Calculated properties

formula; symmetry; system; method; result
NaFe3(SO4)2(OH)6; C2, monoclinic; -; r2SCAN+U and HSE06; ω_LO,max 3594 cm-1
calcium iridium oxide (Ca3IrO6); R-3, rhombohedral; -; DFT (r2SCAN); "centroid of the Ca-projected phonon DOS 231 cm-1; centroid of the Ir-projected phonon DOS 198 cm-1; centroid of the O-projected phonon DOS 421 cm-1"
MnPtGeO6; P-31c; -; r2SCAN+U; "average phonon frequency ⟨ω⟩ 418 cm-1; Debye temperature from the first moment of the phonon density of states 802 K; largest gap in the phonon spectrum 39 cm-1; ZPVE 77.8 meV atom⁻¹; gravimetric heat capacity at constant volume (298 K) 0.379 J/(g K)"
barium tungsten oxide (Ba3WO6); P-1, triclinic; for T = 300 K; DFT (r2SCAN); "size of cubic forces relative to harmonic forces in per cent for classical thermal motion 17; 4ph percentage of the scattering rate of heat-carrying modes 13; Wigner coherence term as a percentage of total κ_L 37"